First-principles data

α-cristobalite SiO2(101) surface with 4.9 single silanol groups per nm², C atom (in C2H7HfO2S; bonded to 3 H and O; one of 2 alike) of the adsorbed product of the step O-Hf(OMe)3* + H2S → O-Hf(OMe)2(SH)* + MeOH (earlier: Hf(OMe)4 monomer binds at O-H and loses OMe as MeOH), adsorbate coverage of 0.61 per nm² by r2SCAN on r2SCAN+rVV10 geometries (remark: the product may have lower forms) => ground-state q_Bader(C) 0.57 e, final-state Bader charge of C, including the core-hole charge -0.55 e, change in adsorbate Bader electron population from the ground state to the core-hole state (overestimates electron transfer) 0.09
bare monoclinic HfO2(-111), C atom (bonded to 3 H and C; one of 4 alike) of intact adsorbed Hf(NEtMe)4, coverage 0.76 per nm² by r2SCAN on r2SCAN+rVV10 geometries => ground-state q_Bader(C) 0.00 e, final-state Bader charge of C, including the core-hole charge -1.09 e, change in adsorbate Bader electron population from the ground state to the core-hole state (overestimates electron transfer) 0.15, CLS_max − CLS_min for C 1s over like atoms (initial state) 0.25 eV
pristine molybdenum (110) substrate, C atom (in C3H9Si; bonded to 3 H and Si) of reacted SiMe3Cl (split into C3H9Si (on Mo) and Cl (on Mo)), adsorbate coverage of 0.89 per nm² by r2SCAN on r2SCAN+rVV10 geometries (remark: other products may be lower) => ground-state q_Bader(C) -0.73 e, final-state Bader charge of C, including the core-hole charge -1.40 e, change in adsorbate Bader electron population from the ground state to the core-hole state (overestimates electron transfer) 0.58
H-covered Si(100)-p(2×1) with all dimers doubly occupied (one H per dimer Si), C atom (in C11H21O2; bonded to 2 C and O) of reacted 2,2,6,6-tetramethyl-3,5-heptanedione (enol) (turned into C11H21O2 (with H from the slab, on Si)), adsorbate coverage of 0.42 per nm² by r2SCAN on r2SCAN+rVV10 geometries (remark: other products may be lower) => ground-state q_Bader(C) 0.34 e, final-state Bader charge of C, including the core-hole charge -0.60 e, change in adsorbate Bader electron population from the ground state to the core-hole state (overestimates electron transfer) 0.11
pristine ruthenium (0001) substrate, C atom (in C2H3O; bonded to O and C, and to Ru of the surface) of reacted MeCHO (split into C2H3O (on Ru) and H (on Ru)), adsorbate coverage of 0.99 per nm² by r2SCAN on r2SCAN+rVV10 geometries (remark: other products may be lower) => ground-state q_Bader(C) 0.61 e, final-state Bader charge of C, including the core-hole charge -0.26 e, change in adsorbate Bader electron population from the ground state to the core-hole state (overestimates electron transfer) 1.08
amorphous Al2O3 surface at a coverage of 7.2 OH per nm², C atom (in C2H4O; bonded to H, O and C, and to O of the surface) of reacted MeCHO (bonded to the surface, from which H2O came loose), adsorbate coverage of 0.90 per nm² by r2SCAN on r2SCAN+rVV10 geometries (remark: one small patch, and a learned potential made the glass; the surface is metastable, as it has a lower form; other products may be lower) => ground-state q_Bader(C) 1.05 e, final-state Bader charge of C, including the core-hole charge -0.08 e, change in adsorbate Bader electron population from the ground state to the core-hole state (overestimates electron transfer) 0.69